Computed values

Ru monomer on a monolayer of Zn strained pseudomorphically to Cu(111)
functional: GGA-PBEsol
remark: the same calculation in r2SCAN+rVV10 missed its lab check on metal adatoms; the adatom is metastable, as it's lower once it enters or rearranges the surface; functionals disagree on its spin; the added element's arrangement is assumed
adatom binding energy relative to the free atom (negative = bound): -4.874 eV

a single Cu adatom on two layers of pseudomorphic Pd on Ru(0001)
functional: RPBE
remark: the same calculation in r2SCAN+rVV10 missed its lab check on metal adatoms; the added element's arrangement is assumed
adatom binding energy relative to the free atom (negative = bound): -2.366 eV

W adatom on W(110), 3% biaxial tension
functional: r2SCAN+rVV10
remark: this method missed its lab check on metal adatoms
adatom binding energy relative to the free atom (negative = bound): -7.142 eV

isolated Ru adatom on Mo(110) whose top layer contains Cu at a fraction of 1/4
functional: GGA-PBEsol
remark: the same calculation in r2SCAN+rVV10 missed its lab check on metal adatoms; the added element's arrangement is assumed
adatom binding energy relative to the free atom (negative = bound): -7.006 eV